Calculated properties

Formula, Space group, Method, ΔE relative to the I-4 configuration [meV/atom]
orthorhombic Ag2 Mg1 Sn1 Te4, "Ama2, #40", DFT (PBEsol), 4.104
orthorhombic Ga2 Po4 Zn1, "Fmm2, #42", DFT (PBEsol), 4.088